Compound  Space group  Method  Total-energy difference E − E_R-3m [meV atom⁻¹]
ordered Hf0.5Zr0.5Se2  P21/c  PBEsol  -138.1